First-principles data

Compound; Symmetry; Case; Method; Remark; Result
CaF2-type platinum dialuminide; -; Sn_Al, 1-in-16 replacement; DFT-PBE; -; density of states within about 0.4 eV of the Fermi level 0.379 states/eV per atom
BiSbTe3; Cm, monoclinic; Bi_Te⁰ (site 2 of 9), 40-atom supercell, referenced to the pure elements; DFT (LDA); doubtful: it includes the strain energy of another functional's geometry; formation energy 0.94 eV
WMo3S6Se2; Cm, monoclinic; -; r²SCAN+D3(BJ); -; "calculated widest gap near the Fermi level 0.927 eV; calculated gap between filled and empty levels 0.927 eV"
copper monochloride (CuCl); P42/ncm, tetragonal; 2D sheet, 2 monolayers; PBE+D3(BJ); -; "mean distance to the nearest neighbour 2.167 Å; height between the outermost atoms 9.162 Å; mean spacing of the layers 5.771 Å"
Al4TeSeS2; P3m1, trigonal; Zn_Al (site 3 of 4), 1-in-16 replacement; PBEsol+D3(BJ); doubtful: the moment doesn't fit the electron count, so bands are partly filled on this k-mesh; "net spin moment of the cell 0.556 μB; largest spin moment on one atom 0.076 μB"
Hf2NbCN2; P3m1, trigonal; V_C⁰, 24-atom supercell; optB88-vdW; -; density of states within about 0.4 eV of the Fermi level 0.324 states/eV per atom
TaAl12; Im-3, cubic; -; DFT-PBE; doubtful; density of states within about 0.4 eV of the Fermi level 0.466 states/eV per atom
chalcopyrite CuGaSe2; I-42d; (110) surface, 4.0 Å film; DFT-PBE; -; ionization potential 5.55 eV